Within DFT-PBEsol, Sr2LaBiO6 (R-3, rhombohedral) is found to have a hole effective mass m_h* harmonically averaged over directions of 1.745 m_0, a VRH shear modulus G of 48.91 GPa, a Hill Young's modulus E_H of 127.3 GPa, a C11 of 201.1 GPa and a C12 of 94.43 GPa.